Simulation summary

Compound	Space group	Functional	Result
Br6CsPbY	P312	r2SCAN+rVV10	shortest Y–Br bond length 2.80 Å; shortest Pb–Br bond length 3.02 Å; shortest Cs–Br bond length 3.55 Å
TlSr2MnO5	P4/mmm	r2SCAN+U	number of 6s electrons per thallium atom in filled states 1.0; occupied Tl 6s band center relative to the valence band maximum -5.45 eV; number of 6p electrons per thallium atom in filled states 0.8; occupied Tl 6p band center relative to the valence band maximum -2.67 eV; number of 3d electrons per manganese atom in filled states 4.9; occupied Mn 3d band center relative to the valence band maximum -3.64 eV